Calculated properties

At the r2SCAN level, monoclinic GdNbO₄ (P2/c, monoclinic) shows a vibrational free energy at 50 K of 66 meV/atom, a vibrational free energy at 100 K of 65 meV/atom, a vibrational free energy at 200 K of 56 meV/atom, a vibrational free energy at 298 K of 39 meV/atom, a vibrational free energy at 600 K of -48 meV/atom and a vibrational free energy at 1000 K of -218 meV/atom.
At the r²SCAN+SOC level, RuAsP (Pmn21) (remark: The undoped crystal's own electrons and holes change the coefficient by 10 μV/K or more up to 10¹⁹ per cm³ at 600 K and up to 10²⁰ at 900 K, and the second set's often at heavier doping and lower temperature too. Those values hang on the gap, and on giving electrons and holes the same relaxation time. r2SCAN usually makes a gap too narrow. HSE06 gives these bands a gap of 0.95 eV) shows an intrinsic Seebeck coefficient along the c axis at 300 K of -195 μV K⁻¹, an intrinsic Seebeck coefficient along the c axis at 600 K of -100 μV K⁻¹ and an intrinsic Seebeck coefficient along the c axis at 900 K of -87 μV K⁻¹.
According to r2SCAN, tetragonal Li₂TaNbO₆ (P4mm, tetragonal) (remark: signs depend on the cell's orientation) has an ionic Pockels coefficient r51 of 15.6 pm/V, an ionic Pockels coefficient r33 of 9.08 pm/V and an ionic Pockels coefficient r13 of 4.86 pm/V.
At the r²SCAN+SOC level, valence-band holes in tetragonal TlSn₂Br₅ (I4/mcm, tetragonal) shows a Seebeck coefficient at 600 K and a carrier concentration of 1e+18 cm⁻³ of 739 μV K⁻¹, a Seebeck coefficient at 600 K and a carrier concentration of 1e+19 cm⁻³ of 541 μV K⁻¹, a Seebeck coefficient at 600 K and a carrier concentration of 1e+20 cm⁻³ of 343 μV K⁻¹ and a Seebeck coefficient at 600 K and a carrier concentration of 1e+21 cm⁻³ of 149 μV K⁻¹.
According to r²SCAN+U, trirutile Fe₂TeO₆ has a pressure coefficient of the highest-frequency mode of 5.5 cm-1/GPa, a Grueneisen coefficient of the highest-lying vibrational mode of 1.44, a minimum mode Grüneisen parameter γ_min (ω ≥ 50 cm-1) of -5.1 and a bulk modulus of 201 GPa.
According to r²SCAN+SOC, conduction electrons in trigonal Cd₅Te₄Se (P3m1, trigonal) (remark: The undoped crystal's own electrons and holes change the coefficient by 10 μV/K or more up to 10¹⁸ per cm³ at 900 K, and the second set's often at heavier doping and lower temperature too. Those values hang on the gap, and on giving electrons and holes the same relaxation time. r2SCAN usually makes a gap too narrow. HSE06 gives these bands a gap of 0.89 eV) has a Seebeck coefficient at 300 K and a carrier concentration of 1e+18 cm⁻³ of -224 μV K⁻¹, a Seebeck coefficient at 300 K and a carrier concentration of 1e+19 cm⁻³ of -77 μV K⁻¹ and a Seebeck coefficient at 300 K and a carrier concentration of 1e+20 cm⁻³ of -18 μV K⁻¹.
At the r²SCAN+U level, orthorhombic RbVO(PO₄) (P2₁2₁2₁, orthorhombic) shows a vibrational free energy at 50 K of 81 meV/atom, a vibrational free energy at 100 K of 79 meV/atom, a vibrational free energy at 200 K of 68 meV/atom, a vibrational free energy at 298 K of 49 meV/atom, a vibrational free energy at 600 K of -40 meV/atom and a vibrational free energy at 1000 K of -210 meV/atom.
According to r2SCAN, tetragonal Mn₅B₃ (I4/mcm, tetragonal) has a relative volume increase due to zero-point motion of 0.93 % of volume, a volume V at T = 300 K of 9.24 Å^3/atom, a density at 300 K of 6.90 g cm⁻³, a B_static of 191 GPa, a bulk modulus at 0 K of 180 GPa and a bulk modulus at 300 K of 174 GPa.